First-principles data

Within r²SCAN+rVV10, In2CdF4 [I4/mmm] (+2.4% biaxial strain in the (001) plane) is found to have an ε_⊥ (normal to the (001) plane) of -1.978 %.
Within DFT (PBEsol), CuCo3Pt2 [P2/m] is found to have a bulk modulus of 230 GPa.
InGaPAs [R3m] was studied in CHGNet 0.3.0 (machine-learned potential), where its cell volume per atom equals 24.8 Å³ per atom.
Within AM05, Mg6IrRh2 [P-3m1] is found to have a density of electronic states g(E) within roughly 0.2 eV on either side of the Fermi level of 0.326 states/eV per atom.
Within PET-OMAD-S (machine-learned potential), In3GaP2Sb2 [Cm] is found to have a softest optical mode frequency at q = 0 (negative if unstable) of 33.26 cm^-1.
Within optB88-vdW, K2AgAuTe2 [P-6m2] is found to have a formation energy of -0.69 eV atom⁻¹.
Hf2SnN [R3m] was studied in r2SCAN meta-GGA, where its cell volume per atom equals 16.6 Å³ per atom.
Within r2SCAN meta-GGA, NiCu3Mg2 [P-3m1] is found to have a softest optical mode frequency at q = 0 (negative if unstable) of 52.02 cm^-1.